First-principles data

Task: estimate the transition-state theory on HSE06-D3(BJ)//r2SCAN+rVV10 result for the reaction OH* + HCOOH → O2CH* + H2O on OH-terminated amorphous SiO₂ (4.1 OH nm⁻²) (10 Pa gas pressure, 1.45 nm² cell) (remark: r2SCAN+rVV10 missed its lab check on sticking probabilities; a higher saddle may lie on the way; an unconfirmed saddle; one patch of a glass that a learned potential made; other bonds change too; the slab has a lower form; with estimated vibrations).
Answer: Arrhenius activation energy of the reaction from the adsorbed state (250 °C) 0.95 eV, log10 of the rate constant of the reaction from the adsorbed state in s⁻¹ (250 °C) 2.8, log10 of the reverse rate constant in s⁻¹ (250 °C) 6.5 and log10 of the reaction probability per collision (250 °C) -6.9

Q: What does transition-state theory on optB88-vdW//r2SCAN+rVV10 give for the reaction APTES → C9H22NO3Si* + H* (by N-H scission, opening one of the surface's Si-N bonds; APTES = (3-aminopropyl)triethoxysilane) on non-crystalline Si₃N₄ with 4.3 surface NH₂ and 4.3 surface NH per square nanometer (10 Pa gas pressure, 1.16 nm² cell) (remark: r2SCAN+rVV10 missed its lab check on sticking probabilities; crowded by its periodic images; its edge-sharing tetrahedra may be unusually reactive; one patch of a glass that a learned potential made; the slab has a lower form)?
A: The Arrhenius activation energy of the reaction from the adsorbed state (250 °C) is 1.21 eV, the log10 of the rate constant of the reaction from the adsorbed state in s⁻¹ (250 °C) is 2.2, the log10 of the reverse rate constant in s⁻¹ (250 °C) is 2.7 and the log10 of the forward rate per site in s⁻¹, ignoring the reverse reaction (250 °C) is -0.5.

Task: estimate the transition-state theory on optB88-vdW//r2SCAN+rVV10 result for the reaction MoCl5 → MoCl4* + Cl* at a full inhibitor layer of (dimethylamino)dimethyl(octyl)silane (bound by SiMe2(nOct)(NMe2) → SiC11H26N* + CH3*; 1.3 per nm²), less one molecule per cell, on clean W(110) (10 Pa gas pressure, 1.48 nm² cell) (remark: not checked against measurements; from a constrained structure, not a true saddle; other bonds change too; the inhibitors move aside, over an unknown barrier; with estimated vibrations).
Answer: Arrhenius activation energy of the reaction from the adsorbed state (400 °C) 0.64 eV, log10 of the rate constant of the reaction from the adsorbed state in s⁻¹ (400 °C) 8.4, log10 of the reverse rate constant in s⁻¹ (400 °C) 7.3 and log10 of the forward rate per site in s⁻¹, ignoring the reverse reaction (400 °C) 4.1

Task: estimate the transition-state theory on r2SCAN+rVV10 result for the reaction Hf(NO3)4 → HfN4O12* (with its ring open) at a full inhibitor layer of acetic acid (bound by AcOH → C2H3O2* + ½ H2; 7.6 per nm²) on clean Ru(0001) (10 Pa gas pressure, 1.57 nm² cell) (remark: not checked against measurements; an inhibitor lifts off the surface, over an unknown barrier; includes a rearrangement of the surface; the adsorbed precursor is ionized, so this holds only at about one per cell; the inhibitors move aside, over an unknown barrier; with estimated vibrations).
Answer: Arrhenius activation energy of the reaction from the adsorbed state (250 °C) 0.44 eV, log10 of the prefactor of the reaction from the adsorbed state in s⁻¹ (250 °C) 12.0 and log10 of the rate constant of the reaction from the adsorbed state in s⁻¹ (250 °C) 7.7

Q: What does transition-state theory on r2SCAN+rVV10 give for the reaction O-H* + AlMe2(OiPr) → O-AlMe(OiPr)* + CH4 (AlMe2(OiPr) = isopropoxodimethylaluminium) at a full inhibitor layer of acetylacetone (enol) (bound by Hacac + OH* → C5H7O2* + H2O; 3.6 per nm²) on OH-terminated amorphous Al₂O₃ (7.2 OH nm⁻²) (10 Pa gas pressure, 1.11 nm² cell) (remark: not checked against measurements; one patch of a glass that a learned potential made; the slab has a lower form; with estimated vibrations)?
A: The Arrhenius activation energy of the reaction from the adsorbed state (250 °C) is 1.66 eV, the log10 of the prefactor of the reaction from the adsorbed state in s⁻¹ (250 °C) is 13.1, the log10 of the rate constant of the reaction from the adsorbed state in s⁻¹ (250 °C) is -3.0, the log10 of the reverse rate constant in s⁻¹ (250 °C) is -5.4 and the log10 of the reaction probability per collision (250 °C) is -9.2.

Task: estimate the transition-state theory on HSE06-D3(BJ)//r2SCAN+rVV10 result for the reaction O-H* + Hf(MeCp)2Me2 → O-Hf(MeCp)2Me* + CH4 (Hf(MeCp)2Me2 = dimethylbis(methylcyclopentadienyl)hafnium) on OH-terminated amorphous HfO₂ (6.7 OH nm⁻²) (10 Pa gas pressure, 1.19 nm² cell) (remark: r2SCAN+rVV10 missed its lab check on sticking probabilities; a higher saddle may lie on the way; an approximate top, which may be no true saddle; crowded by its periodic images; one patch of a glass that a learned potential made).
Answer: Arrhenius activation energy of the reaction from the adsorbed state (250 °C) 1.02 eV and log10 of the rate constant of the reaction from the adsorbed state in s⁻¹ (250 °C) 1.2